We ran r2SCAN on MgTi2Pd9 (P4/mmm) and found that its spectral extent of optical hyperbolicity is 0.00 eV and its average interband ε₂ between 800 and 2500 nm is 28.